Calculated properties

r²SCAN on r²SCAN+rVV10 geometries predicts that an F atom (bonded to C) of intact adsorbed CF3 on bare Mo(110) slab (at a coverage of 0.89/nm²) has a ground-state Bader charge of F of -0.68 e, a Bader charge on F in the core-hole state, including the charge of the hole of 0.02 e and a Bader electrons gained by the adsorbate upon core-hole creation (overestimates the charge transfer) of 0.46. r²SCAN on r²SCAN+rVV10 geometries gives a surface F atom (bonded to Hf, and to Al of the adsorbate; 0.5 Å below the adsorbate-free surface's top heavy atom) beside intact adsorbed AlMe2Cl on fluorinated monoclinic HfO2(-111), with 18.3 F per nm² (coverage 0.76 per nm²) (remark: the surface is metastable, as it has a lower form; a bond of the surface opens) a ground-state Bader charge of F of -0.81 e and a Bader charge on F in the core-hole state, including the charge of the hole of -0.05 e.